Calculated properties

Calculations on the reaction O-Sc(C5H5)2* + H2O → O-Sc(C5H5)(OH)* + CpH (co-reactant's ligand exchange; following O-H* + ScCp3 → O-Sc(C5H5)2* + CpH; the grafted Sc is bonded to one O and one OH of the surface) on α-cristobalite SiO$_{2}$(101) at a hydroxyl coverage of 4.9 nm⁻² (one OH per silanol Si) (simulation box cross-sectional area: 1.63 nm2) with HSE06-D3(BJ)//r2SCAN+rVV10 with a ωB97M-V cluster correction (remark: not checked against measurements; includes a rearrangement of the surface) yield a ΔE$_{ads}$ of the pre-reaction complex (negative when bound) of -1.10 eV.